Calculated properties

3C-SiC (F$\bar{4}$3m), complex formed by B substituting for Si and Al substituting for Si, 3C polytype, charge -1, spin 1/2, about Cs symmetry, nucleus: C with 4 Si at 1.88 to 1.89 Å, 2.97 Å from the atom with the most spin, mean of 2 alike by r²SCAN on HSE06 geometries (remark: in a test radical the isotropic part was over 25% off the all-electron value) => A$_{iso}$(¹³C) 9.00 MHz, axial component b of the carbon-13 hyperfine tensor (A∥ = a + 2b) 4.50 MHz
amorphous indium-zinc oxide (1:5 In:Zn), Zn atom (with a share of the trapped electrons; neighbours O at 1.86, 1.92 and 1.93 Å; nearest metal Zn at 2.81 Å; 3.41 Å from the defect) at an O vacancy (charge 0; the missing O was bonded to 4 Zn; nearest metals Zn at 1.6 Å, Zn at 1.7 Å, Zn at 1.8 Å, Zn at 2.0 Å and Zn at 3.4 Å) by r²SCAN ΔSCF (remark: not checked against measurements; a learned potential made the glass) => ΔBE(Zn 2p) relative to the Zn mean in the defect-free film 0.54 eV
ZnO, Ir substituting for Zn, net spin 1 μB at charge +2 and 2 μB at charge +1 by DD-r²SCAN => offset ΔQ of the potential energy curve minima for charge states +2 and +1 3.12 amu^½ Å, max. atomic displacement, +2/+1 0.20 Å
Ti-substituted CoSi$_{2}$(110) (one Co replaced in the terminating Co/Si plane) by rev-vdW-DF2 (remark: this method missed its lab check on pure metals) => E$_{sub}$ (Ti from Ti(s), Co to FM Co(s)) 0.29 eV
ZrN (Fm$\bar{3}$m), in shear on (110) along [1-10], other stresses relaxed by DFT (r2SCAN) => minimum phonon frequency over q-points commensurate with a small supercell at a shear strain of 10.5% (excluding acoustic modes at Γ, imaginary given as negative) 2.29 THz
amorphous gallium-zinc oxide (2:1 Ga:Zn), O atom (bonded to 2 Ga and 1 Zn at 1.83 to 1.98 Å), defect-free, quenched sample 6 by HSE06 on r²SCAN geometries (remark: such values missed their lab check; a learned potential made the glass) => oxygen-17 quadrupolar coupling C_Q 6.56 MHz
amorphous In-Zn oxide (In:Zn = 1:3), O atom (bonded to 4 In; 3.05 Å from the defect) at an O vacancy (charge 0; the missing O was bonded to 2 In and 2 Zn; nearest metals Zn at 1.8 Å, In at 2.2 Å, In at 2.2 Å, Zn at 2.4 Å and Zn at 3.1 Å) by HSE06 on r²SCAN geometries (remark: such values missed their lab check; a learned potential made the glass; it may ionize in a larger cell) => oxygen-17 quadrupolar coupling C_Q 2.22 MHz
a-InGaZnO (In:Ga:Zn = 2:3:1), Ga atom (bonded to 5 O; to 6 O without the defect; 2.51 Å from the defect) at an O vacancy holding two H (charge +2; as one H on metal and a hydroxyl; the missing O was bonded to 1 In and 2 Ga; nearest metals Ga at 1.9 Å, In at 2.1 Å, Ga at 2.5 Å, In at 3.1 Å and Ga at 3.5 Å) by HSE06 on r²SCAN geometries (remark: such values missed their lab check; a learned potential made the glass; the sign means little, as η is near 1) => C_Q(⁷¹Ga) 23.5 MHz